DFT results

Formula	Symmetry	Functional	Remark	ΔEf [eV per atom]	measured
Ga₉Co₃Tm₂	Cmcm	PBE	-	-0.47	-
AlGa₂ScN₄	P4̄2m	PET-MAD-S 1.6 (machine-learned potential)	-	-1.15	-
ReMoNb₂S₈	Pmm2	PBE+D3(BJ)	-	-1.05	-
CoCu₃	Cmmm	LDA	-	0.12	-
NbHf₃O₈	Amm2	LDA	doubtful: it includes the strain energy of another functional's geometry	-3.60	-
SiGe	I-4m2	PBE+SOC	doubtful: it includes the strain energy of another functional's geometry	0.33	-
MgCoPb₂O₄	P4/mmm	rVV10	-	-1.17	-
ScLi	P4mm	LDA	doubtful: it includes the strain energy of another functional's geometry	0.13	-
AlSc₂YN₄	I4/mmm	revPBE	-	-1.38	-
MnHf₃NbTa	R3m	r²SCAN	doubtful: it includes the strain energy of another functional's geometry	0.21	-
MoHfN₂	P3m1	PET-OMat-S (machine-learned potential)	-	-0.89	-
AlFeLa₂O₆	R3̄	PBEsol	-	-2.94	-
scandium sesquioxide	R3̄c	r²SCAN	doubtful: it includes the strain energy of another functional's geometry	-3.85	Sc2O3 (cubic, Ia-3): formation enthalpy -3.957 eV/atom
Sn₄Mn₆HfGe₂	P6/mmm	optB86b-vdW	doubtful: it includes the strain energy of another functional's geometry	-0.18	-
zirconium(IV) iodide	P2/c	SevenNet-l3i5+D3(BJ) (machine-learned potential)	-	-1.24	ZrI4 (phase not stated): formation enthalpy -481.6 kJ/mol (298 K)
AlY₃O₆	R3	LDA	doubtful: it includes the strain energy of another functional's geometry	-3.76	-